DFT results

According to DFT (PBE), B2NP [No. 8] ((001) in-plane biaxial strain of +1.5%, no out-of-plane cell relaxation) has a hole effective mass (harmonic mean over directions) of 0.409 m_e. At the HSE06@PBE level, Ag2GeS4Zn [No. 82] (ε_biax = -1.5% in the (001) plane) shows a calculated Eg of 2.10 eV. In experiments on unstrained Ag2GeS4Zn (phase not stated), the band gap is 2.5 eV (powder). According to DFT (PBEsol), As3In4P [No. 160] (under an applied pressure of 1 GPa) has a volumetric change of -1.633 %. According to MACE-MPA-0 (machine-learned potential), zinc-blende NbN [F-43m] has a ΔHf of -0.77 eV/atom. In the lab, NbN (phase not stated) shows a formation enthalpy of -59 kcal/mol (298 K).